[r²SCAN+rVV10] LiAcCl4 (space group I41/a): volume per atom = 26 Å³/atom
[r²SCAN+rVV10] tetragonal Ba2AgF6 (space group I4/mmm) (remark: the magnetic order is undecided): net magnetization = 0.1 μB per atom
[r²SCAN+rVV10] cubic cesium hexachloroprotactinate(IV) (space group Fm-3m): D_calc = 4.01 g cm⁻³, energy relative to competing phases = 11 meV per atom, cohesive energy Ec = 4.23 eV atom⁻¹
[DD-r²SCANH with spin-orbit coupling] kyawthuite (BiSbO4) (space group C2/c): theoretical E_gap = 4.8 eV